AFQMC predicts that Be2Si2P3As (C2) has a cohesive energy of 4.178 eV atom⁻¹. r2SCAN gives ordered Al0.5Ga0.5Pd (Cmcm) (using the MgPd2Ga cell parameters) a density of states within about 0.2 eV of the Fermi energy of 0.323 states/eV per atom.